DFT results

Compound  System  Method  Remark  Result
HfCp(NMe2)3 adsorbed on amorphous Si3N4 with 4.3 NH2 and 4.3 NH per nm²  coverage 0.86 × 10¹⁴ cm⁻², molecular state  ωB97M-V//r2SCAN+rVV10  not checked against measurements; one small patch, and a learned potential made the glass; the surface is metastable, as it has a lower form  adsorbate binding energy Eb (more negative = stronger binding) -1.15 eV
gaseous GeMe3(nPr)  -  PBE0-D3(BJ)  -  d_min(Ge-C), central atom to ligand 1.954 Å; longest center-to-ligand Ge-C distance 1.959 Å; IAO partial charge of the central Ge atom 1.02 e; Bader charge of the central Ge atom 1.60 e
Hf(OtBu)4 adsorbed on Mo(110), with half a layer of O in threefold hollows (2×1)  coverage 0.55 per nm², reacted: split into HfC12H27O3 (on O) and C4H9O (on Mo), 1 Hf-O bond opened  r2SCAN+rVV10  not checked against measurements; other products may be lower  reaction energy for chemisorption from the gas, with reaction at the surface (negative = exothermic) -2.56 eV
a Si dangling bond (backed by two Si and one O) near the interface of HfO2 on Si(001)  0.6 Å into the Si from interface 2, the lower (001) face of Si against HfO2, total charge 0, reaction: Si-H + H′2 → Si-H′ + HH′  HISS  one path at one site in one model; the reactants have a lower arrangement; the same calculation in HSE06 missed its lab check  reactant-state energy measured from the neutral passivated site and a gas-phase H2 molecule at infinite separation 0.49 eV
amorphous indium-gallium oxide (1:1 In:Ga)  Ga atom (bonded to 4 O; to 5 O without the defect; 3.98 Å from the defect) at an O vacancy holding one H (charge +1; as H on metal; the missing O was bonded to 2 In and 2 Ga; nearest metals In at 2.2 Å, Ga at 2.4 Å, Ga at 2.4 Å, In at 2.8 Å and Ga at 3.4 Å)  LAK on r2SCAN geometries  such values missed their lab check; a learned potential made the glass  ⁷¹Ga quadrupolar coupling constant C_Q -23.7 MHz
HfO2(-111) (monoclinic, hydroxylated, terminal OH 2.3/nm², bridging OH 2.3/nm²)  band of the O-H stretch of hydrogen-bonded OH bonded to two Hf (one mode per cell) at the reacting site before the step O-H* + ZnEt2 → O-ZnEt* + C2H6, 1.3 nm² supercell  r2SCAN+rVV10  such values missed their lab check in r2SCAN+rVV10  ω_harm 3112 cm⁻¹; ν̃_harm with H replaced by ²H 2271 cm⁻¹
second reaction intermediate (IM2) in the aqueous-phase Ga–As scission of the GaAs model cluster GaCl2(H2O)-AsH2 by HBr  3 further explicit waters, etchant at 1 mol/L, its parts already together, a path on which the metal first binds the new group; at this point: with the bond whole and a new group other than water on the metal  B3LYP-D4/C-PCM  -  length of the Ga–As bond to the leaving group 2.470 Å; Ga–Br bond distance (new bond) 2.365 Å; angle between the newly bound group and the leaving group at the reaction center 111 °
MoO(NH)(ad) → Mo(OH)N(ad) step on the Mo/N termination of β-Mo2N(001)  -  optB88-vdW//rev-vdW-DF2  this method puts whole depositions too far uphill  energy change of the surface reaction, each species adsorbed on its own 0.81 eV
Si dangling bond (backed by three O) with B in place of the Si near the interface of SiO2 on Si0.75Ge0.25(110) strained to Si  4.3 angstroms inside the SiO2 (amorphous) from interface 2  HISS  one site in one model; not checked against measurements  passivation reaction energy (negative if exothermic) exchanging atoms with α-rhombohedral B and Si (Fermi level at mid-gap of Si0.75Ge0.25) -1.53 eV
amorphous In-Ga-Zn-O (In:Ga:Zn = 1:2:1)  Ga atom (with a share of the trapped electrons; neighbours O at 1.83, 1.92 and 2.01 Å; nearest metal Ga at 2.55 Å; 2.94 Å from the defect) at interstitial H (charge -1; as a hydroxyl; nearest metals Ga at 2.5 Å, Ga at 2.6 Å, Ga at 2.9 Å, Ga at 3.0 Å and Zn at 3.2 Å)  HSE06 ΔSCF on r2SCAN geometries  not checked against measurements; a learned potential made the glass; metals trap two of the electrons, and in HSE06 such forms are almost never as stable as charge +1; without the cell's charged background, about 0.2 eV higher per unit of positive charge  Ga 2p core-level shift (CLS) from the mean Ga binding energy in the pristine film -0.50 eV
oxygen vacancy (V_O) in amorphous gallium zinc oxide with Ga:Zn = 5:1  EF at CBM, ½O2 as reference state, 174-atom structure no. 6  r2SCAN meta-GGA  a learned potential made the glass; not checked against measurements  formation plus migration energy for long-range diffusion, from the lowest-energy site, charge state +2 4.99 eV
Mn–Nb pair (neutral atoms, isolated)  lowest state found, head-on (180° c.m. scattering), c.m. energies  scalar-relativistic LDA  not checked against measurements  minimum internuclear distance at a collision energy of 1 eV 1.426 Å; minimum internuclear distance at a collision energy of 3 eV 1.391 Å; minimum internuclear distance at a collision energy of 10 eV 1.307 Å; minimum internuclear distance at a collision energy of 30 eV 1.175 Å; minimum internuclear distance at a collision energy of 100 eV 0.980 Å; minimum internuclear distance at a collision energy of 300 eV 0.791 Å